First-principles data

bare Ir(111), surface Ir atom (bonded to 9 Ir, and to O of the adsorbate; 0.1 Å above the adsorbate-free surface's top heavy atom; one of 2 alike) beside the adsorbed product of the step H2O → OH* + H* (H2O dissociates at a bond to H), coverage 0.98 per nm²
functional: r2SCAN+rVV10
remark: the product may have lower forms
shortest Ir–Ir bond: 2.68 Å
longest Ir–Ir bond: 2.78 Å
length of the Ir-O bond to the adsorbed species: 2.14 Å